Computed values

[HISS] ferroelectric orthorhombic hafnium(IV) oxide, Ta substitutional on Hf, total magnetization (μB): 1 for q = -2, 0 for q = -3, metastable minimum for q = -3 (remark: one charge is never the lowest (negative U); a lower electronic state was found; such values missed their lab check): vertical photoionization energy for electron emission from charge state -3 = 2.23 eV, vertical emission energy for radiative hole capture at charge state -3 = 4.74 eV
[PBEsol on r2SCAN geometries] Al3Sc (scandium trialuminide) in #221, (111) superlattice extrinsic stacking fault, formed by 1/3[-1-12] slip on both of two consecutive planes (remark: the same calculation in r2SCAN missed its lab check): fault energy per unit area = 157 mJ/m²
[ωB97M-V//ωB97X-D3(BJ)] gaseous C2F5I, name: pentafluoroiodoethane: I 5p weight in the excess-electron MO of the relaxed anion = 64 %, C 2p weight in the excess-electron MO of the relaxed anion = 17 %, C 2s weight in the excess-electron MO of the relaxed anion = 8 %, F 2p weight in the excess-electron MO of the relaxed anion = 6 %, RMS orbital radius of the additional electron in the relaxed negative ion = 2.0 angstrom
[DFT (r2SCAN)] Y-doped wurtzite GaN with Y on 33.3% of cation sites, (0001) film, +3% epitaxial strain, one Ga32Y16N48 SQS supercell (remark: not checked against measurements): a = 3.507 angstrom, unit-cell edge c = 5.152 angstrom